| crystal | space group | system | theory | remark | result |
|---|---|---|---|---|---|
| Mg2Ni3Si | P4132, cubic | - | r²SCAN | - | net magnetic moment μ 0.00 μB/atom |
| Cr3O6Sb | P2/c, monoclinic | - | r2SCAN+U | - | largest {hkl} Wulff area fraction 61 % |
| In6N4Ni13Pd4Pt | Pmm2, orthorhombic | - | r²SCAN | the magnetic order is undecided | net magnetic moment μ 0.03 μB/atom |
| InSe6Y3 | Pnnm, orthorhombic | - | r²SCAN | - | net magnetic moment μ 0.00 μB/atom |
| GdGe38NaS32Se8 | P1, triclinic | - | r²SCAN | the magnetic order is undecided | maximum local moment m_max 6.96 μB; net magnetization 0.04 T; energetic preference for ferromagnetism over the lowest-lying alternative ordering 0.0 meV per magnetic atom |
| HN2Re | Pmn21, orthorhombic | - | r2SCAN+rVV10 | - | K0 164 GPa |
| Hf4As8O27 | P1 | - | r²SCAN | - | K0 23 GPa |
| D03 CoFe3 | Fm-3m, cubic | (111) surface | r²SCAN | - | γ_surf 2.87 J/m² |
| As2MgO6 | C2/c, monoclinic | - | HSE | - | calculated smallest direct gap 5.14 eV; calculated energy gap including spin-orbit interaction 5.09 eV; ρ 3.71 g/cm3; decomposition energy (negative if stable) 38 meV atom⁻¹ |
| FN4SiY3 | I4/mcm, tetragonal | (101) surface | r²SCAN | - | γ_surf 1.35 J/m² |
| AgBa7Ca8O16 | Pm, monoclinic | - | r²SCAN | - | E_form -2.74 eV/atom |
| N48OsW7Zr24 | Cm, monoclinic | - | r²SCAN | - | ρ 7.22 g/cm3; cohesive energy 6.75 eV/atom |